First-principles data

With HSE06 hybrid DFT, we obtain for an O vacancy with 2 N in place of 2 O beside it near the interface of amorphous Al2O3 on amorphous InGaZnO4 (d_int = 0.2 Å (in a-InGaZnO4, from interface #1)) (remark: one site in one model; a lower structure may be missing; includes a wider rearrangement of the stack; an unsure charge correction; not checked against measurements) a ΔE_pass vs. gas-phase N2 and O2 molecules, negative if exothermic, E_F at the mid-gap of a-InGaZnO4 of 5.44 eV.